DFT results

1. the gas-phase dissociative electron attachment e⁻ + IrF5 → IrF4⁻ + F: r²SCAN-D4//ωB97X-D3(BJ) (remark: not checked against measurements) thermochemical threshold at 0 K -1.64 eV